Computed values

- HgSb3 in Pm-3m, no. 221: LDA (remark: without LO-TO splitting) highest zone-center phonon frequency 81 cm⁻¹
- TiTe2 in Fd-3m: PET-OMAD-S (machine-learned potential) (remark: without LO-TO splitting) highest zone-center phonon frequency 259 cm⁻¹